Simulation summary

substitutional Cl at the O site in a-InGaZnO with In:Ga:Zn = 5:1:6 (at an O site originally bonded to Zn at 1.94 Å, Zn at 1.97 Å, Zn at 2.03 Å, In at 2.10 Å, Fermi level at the conduction band minimum, against ½Cl2 and ½O2) was studied in HISS (remark: a learned potential made the glass; not checked against measurements; one site in one model), where its E^f (q = +1) equals 1.78 eV. Within DD-PBE0, Cl_O in amorphous In-Ga oxide (In:Ga = 1:1) (at an O site originally bonded to Ga at 1.85 Å, Ga at 1.88 Å, Ga at 2.04 Å, Fermi level at the conduction band minimum, against ½Cl2 and ½O2) (remark: a learned potential made the glass; not checked against measurements; one site in one model) is found to have an E^f (q = +1) of 2.61 eV. Al(CH3)3I/Al3Ti(110) (Al-terminated) was studied in optB88-vdW//rev-vdW-DF2 (remark: the same calculation in rev-vdW-DF2 missed its lab check), where its formation energy referenced to solid Al and gas-phase CH4, HI and H2 equals -0.48 eV. atomic C adsorbed on Ru/Si-terminated CsCl-type RuSi(110) was studied in optB88-vdW//rev-vdW-DF2 (remark: the same calculation in rev-vdW-DF2 missed its lab check), where its formation energy referenced to gas-phase CH4 and H2 equals 2.19 eV. Within rev-vdW-DF2, RuCl/Al-terminated RuAl(100) with an C precoverage of 5.6 nm⁻² (1.07 nm² cell) (remark: this method missed its lab check on clean surfaces; the surface itself rearranges; the layer rearranges into a higher form than its reference, and a lower one may exist) is found to have an E_f [reference phases: Ru(s), HCl(g), H2(g)] of -1.33 eV and a ΔΔE_ads vs. clean surface (positive = weaker binding) of -0.87 eV. Within optB88-vdW//rev-vdW-DF2, CH3CH(CH3)N adsorbed on Si-terminated NiSi2(111) (remark: the same calculation in rev-vdW-DF2 missed its lab check) is found to have a formation energy w.r.t. CH4(g) + NH3(g) + H2(g) of 2.10 eV. Within RPBE//rev-vdW-DF2, Mo(C2H5)Cp2Cl adsorbed on Mo(110) (remark: the same calculation in rev-vdW-DF2 missed its lab check; some starts fell apart, so it may be short-lived) is found to have a formation energy referenced to solid Mo and gas-phase CH4, HCl and H2 of 12.70 eV. A neutral Ir vacancy defect (VIr) in IrO2 (iridium(IV) oxide) (P42/mnm) was studied in r2SCAN (remark: not checked against measurements), where its formation energy referenced to bulk Ir equals 3.88 eV. CH3C(CH)CH* on Al/Rh-terminated RhAl(110) was studied in r²SCAN+rVV10//rev-vdW-DF2 (remark: the same calculation in rev-vdW-DF2 missed its lab check), where its formation energy referenced to gas-phase CH4 and H2 equals 4.52 eV. the Ru adatom on B-precovered Ru(0001) (23.6 B/nm²) (1.02 nm² cell) was studied in optB88-vdW//rev-vdW-DF2 (remark: the same calculation in rev-vdW-DF2 missed its lab check on clean surfaces; the layer has a lower arrangement that the search missed; the search may have missed a lower arrangement of the layer), where its formation energy referenced to solid Ru equals -0.13 eV and its ΔΔE_ads vs. clean surface (positive = weaker binding) equals -1.39 eV. Within rev-vdW-DF2, adsorbed HCO on Rh(111) with preadsorbed O at 7.9 atoms/nm² (1.01 nm² cell) (remark: this method missed its lab check on clean surfaces; the layer rearranges into a higher form than its reference, and a lower one may exist; the search may have missed a lower arrangement of the layer) is found to have a formation energy w.r.t. CH4(g) + H2O(g) + H2(g) of 2.16 eV. H_i near the Si3N4/Al0.25Ga0.75N interface, both polar faces of Al0.25Ga0.75N (5.4 Å into the amorphous Si3N4 from interface 2, the N face, (000-1), of Al0.25Ga0.75N against Si3N4, bonded to 1 N at charge +1, bonded to 1 Si at charge -1, Fermi level at the VBM of Al0.25Ga0.75N, against H2 molecules) was studied in HISS (remark: one site in one model; not converged with the cell's size; not checked against measurements), where its defect formation energy E_f for q = -1 equals 3.79 eV. Within optB88-vdW//rev-vdW-DF2, PF2* on Ni/Si-terminated NiSi(111) (remark: the same calculation in rev-vdW-DF2 missed its lab check) is found to have a formation energy w.r.t. HF(g) + PH3(g) + H2(g) of -1.64 eV. Within rev-vdW-DF2, ScCl2 adsorbed on the (010) surface of ScSi with mixed Sc/Si termination (lattice parameters c < a < b) (remark: this method missed its lab check) is found to have an E_f [reference phases: Sc(s), HCl(g), H2(g)] of -5.11 eV. Within RPBE//rev-vdW-DF2, Al(Me-amd)I adsorbed on Al/Ir-terminated IrAl(110) (Me-amd: N,N'-dimethylacetamidinate) (remark: the same calculation in rev-vdW-DF2 missed its lab check; some starts fell apart, so it may be short-lived) is found to have an E_form (ref. Al(s), CH4(g), NH3(g), HI(g), H2(g)) of 1.83 eV. SiHF on Si-precovered (17.6 nm⁻²), Si-terminated C54-TiSi2(111) (1.36 nm² cell) was studied in rev-vdW-DF2 (remark: this method missed its lab check on clean surfaces; the surface itself rearranges; the layer rearranges into a lower form than its reference; the layer has a lower arrangement that the search missed; the search may have missed a lower arrangement of the layer), where its formation energy w.r.t. HF(g) + SiH4(g) + H2(g) equals -2.09 eV and its ΔΔE_ads vs. clean surface (positive = weaker binding) equals -0.51 eV.